Calculated properties

Task: estimate the r²SCAN result for F occupying the oxygen site in underdense a-InGaZnO4 (ρ = 4.75 g cm⁻³) (at an O site originally bonded to Ga at 1.84 Å, Ga at 2.02 Å, In at 2.25 Å, Zn at 2.35 Å) (remark: a learned potential made the glass; not checked against measurements; one site in one model).
Answer: reaction energy of filling the O vacancy (negative if favourable) (from ½F2, charge 0 when empty and +1 when filled, Fermi level at the conduction band minimum) -4.99 eV

Task: estimate the HSE result for nitrogen substituting for oxygen in amorphous indium zinc oxide with In:Zn = 2:1 (mean over sites) (remark: a learned potential made the glass; not checked against measurements, and a related check on crystals missed; the sites that gave a value needn't be typical).
Answer: reaction energy of filling the O vacancy (negative if favourable) (from ½N2, charge 0 when empty and -1 when filled, Fermi level at the conduction band minimum) 1.32 eV

Task: estimate the HSE result for N on O's site in amorphous In-Ga-Zn oxide (In:Ga:Zn = 1:4:1) (mean over sites) (remark: a learned potential made the glass; not checked against measurements, and a related check on crystals missed).
Answer: reaction energy of filling the O vacancy (negative if favourable) (from ½N2, charge 0 when empty and -1 when filled, Fermi level at the conduction band minimum) -0.19 eV and reaction energy of filling the O vacancy (negative if favourable) (from ½N2, charge +2 when empty and -1 when filled, Fermi level at the conduction band minimum) -0.77 eV

Task: estimate the HSE06 (relaxed in HSE06) result for F on O's site in amorphous In-Ga-Zn oxide (In:Ga:Zn = 1:3:2) (at an O site originally bonded to Ga at 1.85 Å, In at 2.09 Å, In at 2.09 Å) (remark: a learned potential made the glass; not checked against measurements; one site in one model).
Answer: reaction energy of filling the O vacancy (negative if favourable) (from ½F2, charge 0 when empty and +1 when filled, Fermi level at the conduction band minimum) -3.85 eV and reaction energy of filling the O vacancy (negative if favourable) (from ½F2, charge +2 when empty and +1 when filled, Fermi level at the conduction band minimum) -4.10 eV